Simulation summary

Compound & Case & Functional & Remark & Ge 3d5/2 BE (vs. E$_{vac}$ of the adsorbate-free surface, one-point calibration to experiment) [eV] & Germanium 3d5/2 core-electron binding energy shift (ΔCEBE) from the same level in the substrate [eV] \\
\hline
(2×1)-reconstructed Ge(100) surface with one Ge–OH and one Ge–H per dimer, all Ge–OH on the same side of the row & surface Ge atom (bonded to H and 2 Ge, and to C of the adsorbate; 1.5 Å below the adsorbate-free surface's top heavy atom) beside reacted C2H4 (inserted into a surface Ge-Ge bond), θ = 0.78 nm⁻² & PBEsol ΔSCF on r²SCAN+rVV10 geometries & a 3p hole stands in for the 3d one; other products may be lower & 34.08 & 0.21 \\